Computed values

Within AM05, orthorhombic PtMn₅ [Cmmm, #65] (remark: doubtful: it includes the strain energy of another functional's geometry) is found to have a ΔH_f of 0.00 eV per atom.